Computed values

compound & case & theory & remark & reaction energy of the ligand's uptake [eV] \\
\hline
bare α-Al2O3(0001) & reaction Al(acnac)2* + Hacnac(g) → Al(acnac)3* + H* (on O) (acnac = 4-iminopent-2-en-2-olate) at a top Al atom (originally bonded to 3 O), 1.37 nm² cell & RPBE//r²SCAN+rVV10 & not checked against measurements; a state may be metastable; crowded by its periodic images & -0.73 \\
β-ZrF₄ (100) surface & reaction ZrH2* + F* + H2(g) → ZrH3* + HF(g) at a top Zr atom (originally bonded to 6 F), 1.54 nm^2 surface supercell & ωB97M-V//r²SCAN+rVV10 & not checked against measurements & 2.29 \\
F-terminated m-ZrO₂(1̄11) (18.0 F nm⁻²) & reaction ZrBr* + F* + HBr(g) → ZrBr2* + HF(g) at a top Zr atom (originally bonded to already come out onto the surface, 6.4 Å from its site, and has 6 F), on a reconstructed surface, cell area 1.33 nm² & HSE06-D3(BJ)//r²SCAN+rVV10 & not checked against measurements; a state may be metastable; the surface has many rebuilt forms, and lower ones may exist; the surface is metastable, as it has a lower form & 0.11 \\
amorphous HfO2 with 6.7 F per nm² & reaction HfCl* + F* + SiCl4(g) → HfCl2* + SiFCl3(g) at a top Hf atom (originally bonded to 5 F and 1 O), 1.19 nm² cell & HSE06-D3(BJ)//r²SCAN+rVV10 & not checked against measurements; a state may be metastable; one patch of a glass that a learned potential made; the surface is metastable, as it has a lower form & -0.30 \\
β-ZrF₄ (1̄11) surface & reaction Zr(acac)2* + F* + Hacac(g) → Zr(acac)3* + HF(g) at a top Zr atom (originally bonded to 6 F), 1.80 nm^2 surface supercell & HSE06-D3(BJ)//r²SCAN+rVV10 & not checked against measurements & 0.06 \\
(112̄0) facet of α-AlF₃ & reaction Al(CH3)* + F* + Al(CH3)3(g) → Al(CH3)2* + AlF(CH3)2(g) at a top Al atom (originally bonded to 5 F), 1.39 nm^2 surface supercell & rev-vdW-DF2//r²SCAN+rVV10 & not checked against measurements; a state may be metastable & 1.13 \\
amorphous HfF4 & reaction Hf* + F* + HCOOH(g) → Hf(HCOO)* + HF(g) at a top Hf atom (originally bonded to 6 F), 1.39 nm² cell & ωB97M-V//r²SCAN+rVV10 & not checked against measurements; one site of one small amorphous model & -0.41 \\